Simulation summary

ωB97M-V//ωB97X-D3(BJ) run on gaseous TiOBr2, name: dibromooxotitanium finished: Ti 3d character of the added electron's orbital in the geometry-optimised anion = 80 %, Ti 4s character of the added electron's orbital in the geometry-optimised anion = 13 %, r.m.s. radius of the attached electron's orbital in the geometry-optimised anion = 1.3 Å
RPBE run on Pd ad-cluster of 4 atoms on Mo(110), no chemical reaction with the support (remark: the same calculation in r2SCAN+rVV10 missed its lab check) finished: energy of the heaped or upright form less the flat-lying form = 1.81 eV
optB88-vdW//rev-vdW-DF2 run on copper dialuminide(211) [#140], outer planes as cut: Al/Cu/Cu/Al at depths of 0.0/0.2/1.4/1.6 Å, axes: 6.0 × 6.0 × 4.9 Å (remark: not checked against measurements; the surface reconstructs far from this termination) finished: γ_surf (at mid-range chemical potentials) = 1.6 J/m²
HISS run on O vacancy with 2 neighboring O replaced by 2 N, near the a-Al2O3/a-InGaZnO4 interface, 6.4 Å into the a-InGaZnO4 from interface 1 (remark: one site in one model; a metastable level in HSE06; includes a wider rearrangement of the stack; the same calculation in HSE06 missed its lab check) finished: defect level (+1/0) above EV of a-InGaZnO4 = 1.86 eV